Computed values

Crystal & Space group & Case & Functional & Result & lab value \\
\hline
GaNiZr$_4$ & P4/mcc, no. 124 & at 6 GPa & r2SCAN & 589 nm reflectivity 60.08 %; real refractive index (589 nm) 2.750; 589 nm extinction coefficient 3.674; real refractive index (193 nm) 1.655; 193 nm extinction coefficient 2.191 & - \\
CuPt$_5$ & P$\bar{6}$2m, no. 189 & - & PBEsol & 589 nm reflectivity 69.12 %; real refractive index (589 nm) 2.256; 589 nm extinction coefficient 4.315; real refractive index (193 nm) 1.543; 193 nm extinction coefficient 1.273 & - \\
PdNi2Cu2In & P3m1 & - & r2SCAN-L & 589 nm reflectivity 61.09 %; real refractive index (589 nm) 2.194; 589 nm extinction coefficient 3.514; real refractive index (193 nm) 1.343; 193 nm extinction coefficient 1.705 & - \\
AlCuIrZr & P4$_2$/mmc, no. 131 & - & PBEsol & 589 nm reflectivity 56.21 %; real refractive index (589 nm) 2.827; 589 nm extinction coefficient 3.343; real refractive index (193 nm) 1.558; 193 nm extinction coefficient 2.520 & - \\
AgInTe2 & P21 & - & PBEsol & 589 nm reflectivity 34.04 %; real refractive index (589 nm) 3.253; 589 nm extinction coefficient 1.280; real refractive index (193 nm) 1.249; 193 nm extinction coefficient 1.978 & AgInTe2 (chalcopyrite, I-42d): refractive index 3.4 \\
HgPb$_3$Te$_4$ & P4/mmm, no. 123 & at 4 GPa & r2SCAN & 589 nm reflectivity 61.63 %; real refractive index (193 nm) 1.316; 193 nm extinction coefficient 1.388 & - \\
FeGaMn$_2$N & P4/mmm, no. 123 & - & TPSS & 589 nm reflectivity 46.97 %; real refractive index (589 nm) 3.695; 589 nm extinction coefficient 2.414; real refractive index (193 nm) 0.962; 193 nm extinction coefficient 2.029 & - \\
Co$_5$Ta$_3$ & Cmmm, no. 65 & - & r2SCAN & 589 nm reflectivity 56.93 %; real refractive index (589 nm) 4.458; 589 nm extinction coefficient 3.407; real refractive index (193 nm) 1.181; 193 nm extinction coefficient 2.792 & - \\
Cd$_5$S$_4$Se & I4/m, no. 87 & +2% uniaxial strain along [001] & PBEsol & 589 nm reflectivity 32.61 %; real refractive index (589 nm) 3.649; 589 nm extinction coefficient 0.213; real refractive index (193 nm) 1.452; 193 nm extinction coefficient 2.007 & - \\
FeNi$_5$Pd$_2$ & I4/mmm, no. 139 & at 1.5 GPa & PBEsol & 589 nm reflectivity 73.54 %; real refractive index (589 nm) 1.955; 589 nm extinction coefficient 4.563; real refractive index (193 nm) 1.100; 193 nm extinction coefficient 1.817 & - \\
Cd2Cu2PAs & P-6m2 & - & r2SCAN & 589 nm reflectivity 46.24 %; real refractive index (589 nm) 3.318; 589 nm extinction coefficient 2.458; real refractive index (193 nm) 1.103; 193 nm extinction coefficient 2.162 & - \\
Al$_4$GeRu$_6$Si & C2/m, no. 12 & -1% uniaxial strain along [100] & PBEsol & 589 nm reflectivity 31.33 %; real refractive index (589 nm) 2.705; 589 nm extinction coefficient 1.425; real refractive index (193 nm) 2.845; 193 nm extinction coefficient 1.508 & - \\
Ni$_2$P$_2$Zr & I4/mmm, no. 139 & - & r2SCAN & 589 nm reflectivity 52.22 %; real refractive index (589 nm) 3.062; 589 nm extinction coefficient 3.022; real refractive index (193 nm) 2.147; 193 nm extinction coefficient 2.318 & - \\
Ga$_2$NP & Amm2, no. 38 & - & rev-vdW-DF2 & 589 nm reflectivity 31.43 %; real refractive index (589 nm) 3.444; 589 nm extinction coefficient 0.583; real refractive index (193 nm) 1.590; 193 nm extinction coefficient 2.344 & - \\
LaY2RhPd2Al3 & Amm2 & on the lattice of LaY2RhPd2Sn3 & r2SCAN & 589 nm reflectivity 49.95 %; real refractive index (589 nm) 2.500; 589 nm extinction coefficient 2.780; real refractive index (193 nm) 1.150; 193 nm extinction coefficient 1.639 & - \\
Yb3InC & Pm-3m & - & r2SCAN & 589 nm reflectivity 62.82 %; real refractive index (589 nm) 1.090; 589 nm extinction coefficient 2.713; real refractive index (193 nm) 0.910; 193 nm extinction coefficient 1.343 & - \\